RuTiZrBa3O9 (Amm2) | MACE-MPA-0 (machine-learned potential) (remark: without LO-TO splitting) | highest zone-center phonon frequency: 708 cm⁻¹
FeZn2 (I4/mmm), spins parallel | DFT (PBEsol) | net magnetic moment: 0.76 μB per atom
CdNi6Ta (P4/mmm) | DFT (r2SCAN) | formation energy: -0.14 eV per atom
In2Ga5P3As4 (R3m), at 3 GPa | DFT (PBEsol) | calculated smallest direct gap: 0.343 eV
MoTa7 (P4/mmm) | EAM (force field) | volume: 17.6 Å³ per atom
SnHg3Se2Te2 (P4/mmm), at the lattice parameters of Pb3SnSe2Te2 | DFT (PBEsol) | density of states within about 0.2 eV of the Fermi level: 0.508 states/eV per atom
C4Cl3CoO4Ge (R3), under 2 GPa | r2SCAN+D3(BJ) | lattice constant a: 9.413 Å | lattice constant c: 8.533 Å | density: 2.663 g/cm³ | mean distance to the nearest neighbour: 1.498 Å | shortest distance from Cl to its first shell of neighbours: 2.152 Å | longest distance from Cl to its first shell of neighbours: 2.152 Å
CO2 (R-3c) | HSE12 | calculated band gap: 8.90 eV
FeBi2MnO6 (R-3) | MACE-MPA-0 (machine-learned potential) | shear modulus (Hill average): 45.63 GPa | Young's modulus (Hill average): 119.6 GPa | elastic constant C11: 183.7 GPa | elastic constant C12: 98.84 GPa | elastic constant C13: 56.31 GPa | elastic constant C33: 164.8 GPa
Rb6H4ClF (C2/m) | GW (G0W0@r2SCAN) | calculated smallest direct gap: 5.795 eV
Pb3Si3N8 (P-6) | DFT (PBEsol) | volume: 13.7 Å³ per atom
BeCd3S3Se (P4/mmm) | DFT (PBEsol) | formation energy: -0.36 eV per atom